Crystal, Case, Functional, Remark, "Log10 of the reaction probability per collision from the gas (300 °C, if the layer doesn't block it)"
bond cleavage in (CH3)3CNH2* to yield (CH3)3CNH* and H* on Mo(110) with an acetylacetonate adlayer of 2.3 ligands nm⁻², "1.75 nm² cell, acac: acetylacetonate", harmonic transition-state theory on rev-vdW-DF2, "this method missed its lab check on clean surfaces' barriers; the layer has a lower arrangement that the search missed; the barrier may be too high, as the path starts above the reactants' lowest state; any barrier to entering the layer is left out; may be too fast, as any rise to the separated fragments isn't counted", -5.5
elementary step N2H4* → 2 NH2* over Ru(10-15) in the presence of 1.8 coadsorbed acac ligands per nm², "1.69 nm² cell, acac: acetylacetonate", harmonic transition-state theory on rev-vdW-DF2, this method missed its lab check on clean surfaces' barriers; any barrier to entering the layer is left out, 0.0